With HSE06 (partly with r²SCAN force constants) + T-matrix and Boltzmann transport, we obtain for Sn substituting for B in cubic BAs [F-43m, #216] (charge +1, no free-carrier scattering, 1e20 defects/cm³) (remark: the same calculation in r2SCAN missed its lab check on dopants that give free carriers; from a small supercell, whose images affect the defect strongly) an average phonon-defect scattering rate at 1.5 THz due to the mass difference only of 0.57 ns⁻¹, an average phonon-defect scattering rate at 2 THz due to the mass difference only of 2.3 ns⁻¹, an average phonon-defect scattering rate at 3 THz due to the mass difference only of 32 ns⁻¹, an average phonon-defect scattering rate at 4 THz due to the mass difference only of 130 ns⁻¹, an average phonon-defect scattering rate at 6 THz due to the mass difference only of 37 ns⁻¹ and an average phonon-defect scattering rate at 8 THz due to the mass difference only of 45 ns⁻¹. Calculations on Ge substituting for C in 3C-SiC (charge +2, 2 unpaired electrons, no free-carrier scattering, 1e20 defects/cm³) with HSE06 (partly with r²SCAN force constants) + T-matrix and Boltzmann transport (remark: the same calculation in r2SCAN missed its lab check on dopants that give free carriers; leaves out scattering by the defect's spin or reorientation; rough, as its electronic state depends on the k-points) yield an average phonon-defect scattering rate at 2 THz due to the mass difference only of 0.35 ns⁻¹, an average phonon-defect scattering rate at 3 THz due to the mass difference only of 2.3 ns⁻¹, an average phonon-defect scattering rate at 4 THz due to the mass difference only of 11 ns⁻¹, an average phonon-defect scattering rate at 6 THz due to the mass difference only of 180 ns⁻¹, an average phonon-defect scattering rate at 8 THz due to the mass difference only of 120 ns⁻¹ and an average phonon-defect scattering rate at 12 THz due to the mass difference only of 57 ns⁻¹. Calculations on vanadium on a lattice site in diamond-cubic Ge [Fd-3m, #227] (charge -1, 2 unpaired electrons, no free-carrier scattering, 1e20 defects/cm³) with r²SCAN + T-matrix and Boltzmann transport (remark: this method missed its lab check on dopants that give free carriers; leaves out scattering by the defect's spin or reorientation) yield an average phonon-defect scattering rate at 0.5 THz due to the mass difference only of 0.00097 ns⁻¹, an average phonon-defect scattering rate at 1 THz due to the mass difference only of 0.017 ns⁻¹, an average phonon-defect scattering rate at 1.5 THz due to the mass difference only of 0.11 ns⁻¹, an average phonon-defect scattering rate at 2 THz due to the mass difference only of 0.80 ns⁻¹, an average phonon-defect scattering rate at 3 THz due to the mass difference only of 3.6 ns⁻¹ and an average phonon-defect scattering rate at 4 THz due to the mass difference only of 2.2 ns⁻¹. Calculations on Ce on a lattice site in diamond (C) (charge +2, no free-carrier scattering, 1e20 defects/cm³) with r²SCAN + T-matrix and Boltzmann transport (remark: this method missed its lab check on dopants that give free carriers) yield an average phonon-defect scattering rate at 4 THz due to the mass difference only of 10 ns⁻¹, an average phonon-defect scattering rate at 6 THz due to the mass difference only of 310 ns⁻¹, an average phonon-defect scattering rate at 8 THz due to the mass difference only of 600 ns⁻¹, an average phonon-defect scattering rate at 12 THz due to the mass difference only of 90 ns⁻¹, an average phonon-defect scattering rate at 16 THz due to the mass difference only of 57 ns⁻¹ and an average phonon-defect scattering rate at 24 THz due to the mass difference only of 76 ns⁻¹. Calculations on Se substituting for As in zinc-blende GaAs (charge +1, no free-carrier scattering, 1e20 defects/cm³) with PBEsol (partly with r²SCAN force constants) + T-matrix and Boltzmann transport (remark: the same calculation in r2SCAN missed its lab check on dopants that give free carriers) yield an average phonon-defect scattering rate at 0.5 THz due to the mass difference only of 4.6e-05 ns⁻¹, an average phonon-defect scattering rate at 1 THz due to the mass difference only of 0.00093 ns⁻¹, an average phonon-defect scattering rate at 1.5 THz due to the mass difference only of 0.0085 ns⁻¹, an average phonon-defect scattering rate at 2 THz due to the mass difference only of 0.059 ns⁻¹, an average phonon-defect scattering rate at 3 THz due to the mass difference only of 0.070 ns⁻¹ and an average phonon-defect scattering rate at 4 THz due to the mass difference only of 0.030 ns⁻¹. With PBEsol (partly with r²SCAN force constants) + T-matrix and Boltzmann transport, we obtain for Ge substituting for Ga in rhombohedral GaInZnO4 [R3m, #160] (ordered model, charge +1, no free-carrier scattering, 1e20 defects/cm³) (remark: the same calculation in r2SCAN missed its lab check on dopants that give free carriers; the real, disordered material conducts heat much less well) an average phonon-defect scattering rate at 0.5 THz due to the mass difference only of 1.1e-05 ns⁻¹, an average phonon-defect scattering rate at 1 THz due to the mass difference only of 0.00017 ns⁻¹, an average phonon-defect scattering rate at 1.5 THz due to the mass difference only of 0.00091 ns⁻¹, an average phonon-defect scattering rate at 2 THz due to the mass difference only of 0.0028 ns⁻¹, an average phonon-defect scattering rate at 3 THz due to the mass difference only of 0.0071 ns⁻¹ and an average phonon-defect scattering rate at 4 THz due to the mass difference only of 0.059 ns⁻¹. With PBEsol (partly with r²SCAN force constants) + T-matrix and Boltzmann transport, we obtain for Cr on Ga's site in beta-Ga2O3 [C2/m] (octahedral Ga site, neutral, 3 unpaired electrons, 1e20 defects/cm³) (remark: the same calculation in r2SCAN missed its lab check; leaves out scattering by the defect's spin or reorientation) an average phonon-defect scattering rate at 1.5 THz due to the mass difference only of 0.031 ns⁻¹, an average phonon-defect scattering rate at 2 THz due to the mass difference only of 0.12 ns⁻¹, an average phonon-defect scattering rate at 3 THz due to the mass difference only of 0.51 ns⁻¹, an average phonon-defect scattering rate at 4 THz due to the mass difference only of 4.1 ns⁻¹ and an average phonon-defect scattering rate at 6 THz due to the mass difference only of 6.1 ns⁻¹. Calculations on Sb on Al's site in wurtzite AlN [P63mc] (charge +2, no free-carrier scattering, 1e20 defects/cm³) with HSE06 (partly with r²SCAN force constants) + T-matrix and Boltzmann transport (remark: the same calculation in r2SCAN missed its lab check on dopants that give free carriers) yield an average phonon-defect scattering rate at 2 THz due to the mass difference only of 2.1 ns⁻¹, an average phonon-defect scattering rate at 3 THz due to the mass difference only of 19 ns⁻¹, an average phonon-defect scattering rate at 4 THz due to the mass difference only of 180 ns⁻¹, an average phonon-defect scattering rate at 6 THz due to the mass difference only of 140 ns⁻¹, an average phonon-defect scattering rate at 8 THz due to the mass difference only of 59 ns⁻¹ and an average phonon-defect scattering rate at 12 THz due to the mass difference only of 70 ns⁻¹. With HSE06 (partly with r²SCAN force constants) + T-matrix and Boltzmann transport, we obtain for Sb substituting for Sn in rutile SnO2 (charge +1, no free-carrier scattering, 1e20 defects/cm³) (remark: the same calculation in r2SCAN missed its lab check on dopants that give free carriers) an average phonon-defect scattering rate at 1.5 THz due to the mass difference only of 0.00057 ns⁻¹, an average phonon-defect scattering rate at 2 THz due to the mass difference only of 0.0022 ns⁻¹, an average phonon-defect scattering rate at 3 THz due to the mass difference only of 0.021 ns⁻¹, an average phonon-defect scattering rate at 4 THz due to the mass difference only of 0.098 ns⁻¹, an average phonon-defect scattering rate at 6 THz due to the mass difference only of 0.099 ns⁻¹ and an average phonon-defect scattering rate at 8 THz due to the mass difference only of 0.055 ns⁻¹. With r²SCAN + T-matrix and Boltzmann transport, we obtain for Ge substituting for Mg in rock-salt MgO (charge +2, no free-carrier scattering, 1e20 defects/cm³) (remark: this method missed its lab check on dopants that give free carriers) an average phonon-defect scattering rate at 2 THz due to the mass difference only of 0.45 ns⁻¹, an average phonon-defect scattering rate at 3 THz due to the mass difference only of 3.5 ns⁻¹, an average phonon-defect scattering rate at 4 THz due to the mass difference only of 24 ns⁻¹, an average phonon-defect scattering rate at 6 THz due to the mass difference only of 170 ns⁻¹, an average phonon-defect scattering rate at 8 THz due to the mass difference only of 35 ns⁻¹ and an average phonon-defect scattering rate at 12 THz due to the mass difference only of 19 ns⁻¹. Calculations on Sr substituting for Ga in hexagonal GaN (charge -1, no free-carrier scattering, 1e20 defects/cm³) with HSE06 (partly with r²SCAN force constants) + T-matrix and Boltzmann transport (remark: the same calculation in r2SCAN missed its lab check on dopants that give free carriers; from a small supercell, whose images affect the defect strongly) yield an average phonon-defect scattering rate at 1 THz due to the mass difference only of 0.0029 ns⁻¹, an average phonon-defect scattering rate at 1.5 THz due to the mass difference only of 0.016 ns⁻¹, an average phonon-defect scattering rate at 2 THz due to the mass difference only of 0.055 ns⁻¹, an average phonon-defect scattering rate at 3 THz due to the mass difference only of 0.40 ns⁻¹, an average phonon-defect scattering rate at 4 THz due to the mass difference only of 2.8 ns⁻¹ and an average phonon-defect scattering rate at 6 THz due to the mass difference only of 6.6 ns⁻¹. Calculations on Hf substituting for Al in zinc-blende AlAs (charge +1, no free-carrier scattering, 1e20 defects/cm³) with r²SCAN + T-matrix and Boltzmann transport (remark: this method missed its lab check on dopants that give free carriers) yield an average phonon-defect scattering rate at 0.5 THz due to the mass difference only of 0.070 ns⁻¹, an average phonon-defect scattering rate at 1 THz due to the mass difference only of 1.8 ns⁻¹, an average phonon-defect scattering rate at 1.5 THz due to the mass difference only of 25 ns⁻¹, an average phonon-defect scattering rate at 2 THz due to the mass difference only of 190 ns⁻¹, an average phonon-defect scattering rate at 3 THz due to the mass difference only of 47 ns⁻¹ and an average phonon-defect scattering rate at 4 THz due to the mass difference only of 41 ns⁻¹. Calculations on F substituting for N in c-BN (charge +2, no free-carrier scattering, 1e20 defects/cm³) with r²SCAN + T-matrix and Boltzmann transport (remark: this method missed its lab check on dopants that give free carriers) yield an average phonon-defect scattering rate at 3 THz due to the mass difference only of 0.0036 ns⁻¹, an average phonon-defect scattering rate at 4 THz due to the mass difference only of 0.012 ns⁻¹, an average phonon-defect scattering rate at 6 THz due to the mass difference only of 0.065 ns⁻¹, an average phonon-defect scattering rate at 8 THz due to the mass difference only of 0.23 ns⁻¹, an average phonon-defect scattering rate at 12 THz due to the mass difference only of 1.8 ns⁻¹ and an average phonon-defect scattering rate at 16 THz due to the mass difference only of 9.0 ns⁻¹. Calculations on As substituting for Al in α-Al2O3 [R-3c, #167] (charge +2, no free-carrier scattering, 1e20 defects/cm³) with r²SCAN + T-matrix and Boltzmann transport (remark: this method missed its lab check on dopants that give free carriers) yield an average phonon-defect scattering rate at 2 THz due to the mass difference only of 0.26 ns⁻¹, an average phonon-defect scattering rate at 3 THz due to the mass difference only of 1.8 ns⁻¹, an average phonon-defect scattering rate at 4 THz due to the mass difference only of 9.2 ns⁻¹, an average phonon-defect scattering rate at 6 THz due to the mass difference only of 160 ns⁻¹, an average phonon-defect scattering rate at 8 THz due to the mass difference only of 88 ns⁻¹ and an average phonon-defect scattering rate at 12 THz due to the mass difference only of 40 ns⁻¹. Calculations on O substituting for N in beta-Si3N4 (2c (on the threefold axis) N site, charge +1, no free-carrier scattering, 1e20 defects/cm³) with HSE06 (partly with r²SCAN force constants) + T-matrix and Boltzmann transport (remark: the same calculation in r2SCAN missed its lab check on dopants that give free carriers; this method makes the pure crystal's conductivity far too high) yield an average phonon-defect scattering rate at 2 THz due to the mass difference only of 0.00063 ns⁻¹, an average phonon-defect scattering rate at 3 THz due to the mass difference only of 0.0044 ns⁻¹, an average phonon-defect scattering rate at 4 THz due to the mass difference only of 0.0091 ns⁻¹, an average phonon-defect scattering rate at 6 THz due to the mass difference only of 0.072 ns⁻¹, an average phonon-defect scattering rate at 8 THz due to the mass difference only of 0.43 ns⁻¹ and an average phonon-defect scattering rate at 12 THz due to the mass difference only of 4.3 ns⁻¹.